formula, symmetry, theory, remark, K0 [GPa]
trigonal TaVN2, P3m1, PET-OMat-S (machine-learned potential), doubtful: it relaxed to a cell whose proportions differ from the given one's by over 8%, 221